Formula & Symmetry & System & Theory & Remark & Result \\
\hline
Pd5Te & C2/m & (023) surface & r2SCAN+rVV10 & - & surface energy γ 1.42 J m⁻² \\
Ti$_3$N & R-3c & - & r²SCAN & - & ρ 4.75 g/cm3; energy relative to competing phases 27 meV atom⁻¹; E$_{coh}$ 5.78 eV/atom; DOS(E$_F$) 0.75 per eV per atom \\
CuMnO$_2$ & C2/m & - & r2SCAN+U & without scattering by spins & lattice thermal conductivity along the a axis at 300 K from the Boltzmann transport equation with r2SCAN+U 10.45 W m⁻¹ K⁻¹; b-axis κ$_L$ at 300 K from the phonon BTE with r2SCAN+U 28.74 W m⁻¹ K⁻¹; lattice thermal conductivity along the c axis at 300 K (BTE, r2SCAN+U) 29.73 W m⁻¹ K⁻¹; phonon thermal conductivity κ$_{ph}$ in the direction where it is highest, from the Boltzmann equation with r2SCAN+U at 300 K 30.42 W m⁻¹ K⁻¹; average lattice thermal conductivity of the isotopically pure crystal at 300 K (BTE, r2SCAN+U) 23.39 W m⁻¹ K⁻¹ \\
Ti$_2$Sn$_3$O$_{10}$ & Cmm2 & - & r2SCAN+rVV10, without spin-orbit coupling, over all directions & - & electron band mass 2.07 m_e \\